MS0 run on Ge2Bi2Se5 [P-3m1, #164], two-dimensional (2D) nanosheet, 2-layer stack finished: electron affinity = 4.74 eV
MACE-MPA-0+D3(BJ) (machine-learned potential) run on CsScCdCl6 [P312], neutral Cd interstitial, 27-atom cell, from the pure elements finished: formation energy = 1.19 eV